formula	space group	case	method	remark	substitutional energy [eV]
ordered YAs₀.₇₅Sb₀.₂₅	Cmmm	substitutional germanium impurity at the antimony site (Ge_{Sb}), substitution level 1/4	mBEEF	doubtful: it includes the strain energy of another functional's geometry	1.12